Q: What does PBE0@PBE give for Cd3HgS3Se in P3m1 (at the lattice parameters of HgZn3S3Se)?
A: The computed smallest valence-to-conduction band gap at the same k-point is 1.941 eV.

Q: What does r2SCAN give for Si3Sn in P3m1 (+1.2% axial strain in the [1-100] direction)?
A: The wavenumber of the lowest-lying optical phonon at the Brillouin zone centre (negative if imaginary) is 72.99 cm^-1.

Task: estimate the PBEsol+D3(BJ) result for Si2CO6 in C222 (at 7.5 GPa).
Answer: computed band-gap energy 6.06 eV

Q: What does PET-MAD-S 1.6 (machine-learned potential) give for In2NSb in P-4m2?
A: The shear modulus (VRH average) is 19.11 GPa, the E_Hill is 52.62 GPa, the elastic tensor component C11 is 90.10 GPa, the elastic tensor component C12 is 63.85 GPa, the elastic tensor component C13 is 59.95 GPa and the elastic tensor component C33 is 92.08 GPa.

Q: What does PET-OMat-S (machine-learned potential) give for AlAsBN in P3m1 (remark: doubtful: it includes the strain energy of another functional's geometry)?
A: The formation enthalpy is -0.32 eV atom⁻¹.

Q: What does WC give for B3GaP3Sb in R3m?
A: The computed band-gap energy is 0.00 eV.

Q: What does PBEsol give for BaCaTi2O6 in P4/mmm (-1% uniaxial strain along [001])?
A: The unit-cell parameter a is 5.554 Å, the unit-cell edge length c is 3.864 Å, the density is 5.144 g cm⁻³, the average nearest-neighbor distance ⟨dNN⟩ is 2.108 Å, the shortest Ti–neighbor distance in the first coordination shell is 1.932 Å and the first-shell Ti bond distance (max.) is 1.964 Å.

Q: What does SCAN give for Se6SnWZr in P3m1 (external pressure of 2 GPa)?
A: The density of states within about 0.2 eV of the Fermi energy is 0.212 states/eV per atom.

Q: What does LDA give for TiRuV4W2O20 in Pm (-1.2% uniaxial strain along [001]) (remark: doubtful: the gap is so narrow that the bands may be crossed or inverted)?
A: The computed band-gap energy is 0.11 eV.

Q: What does vdW-DF2 give for GeO8Zr3 in C2/m?
A: The electron band mass is 0.57 m_e.

Q: What does HSE03 give for AlIn2P3 in I-4m2 (at the lattice parameters of In2AlAs3)?
A: The computed band-gap energy is 1.03 eV.

Q: What does vdW-DF-C09 give for CuCo2Ni in Pmm2?
A: The magnetization M is 0.94 μB/atom.

Task: estimate the PBE0@PBE result for LiAsF6 in R-3 (-2% uniaxial strain along [11-20]).
Answer: computed band-gap energy 8.38 eV

Q: What does rSCAN give for NbSi4TaTi2 in Pmmm (under biaxial strain of +1.6% in the (010) plane)?
A: The computed band-gap energy is 0.00 eV.

Task: estimate the HSE06@PBE result for BaO6SnSrZr in F-43m (-1.5% axial strain in the [001] direction).
Answer: computed band-gap energy 6.25 eV

Task: estimate the vdW-DF-cx result for TiCl4 in P2/c (on the lattice of HfCl4) (remark: doubtful).
Answer: electron band mass 4.87 m_e